- V3CAs (Cmcm): DFT-r2SCAN ratio of absorption cross-section to particle volume for a small sphere suspended in water at wavelengths of 400 to 700 nm 16 μm²/μm³, ratio of absorption cross-section to particle volume for a small sphere suspended in water at wavelengths of 700 to 1350 nm 4.4 μm²/μm³